Simulation summary

Task: estimate the r2SCAN+D3(BJ)-ATM result for Na2YBiO4 in P2/m (at 5 GPa).
Answer: static dielectric constant 35.4

Q: What does DFT-PBEsol give for barium azide in Fddd?
A: The electron effective mass is 0.80 m_e.

Q: What does LDA (VWN) give for ordered BaSe0.5Te0.5 in R-3m?
A: The calculated band gap is 1.48 eV.

Q: What does MACE-MPA-0 (machine-learned potential) give for KGeSb in P6_3mc?
A: The bulk modulus is 31 GPa.